DFT results

PET-OMat-S (machine-learned potential) run on SiGe(11-20) slab (R-3m), slab thickness 5.9 Å, H-passivated finished: E_surf with the bulk solid and H2 molecules as reference states = 0.154 J/m²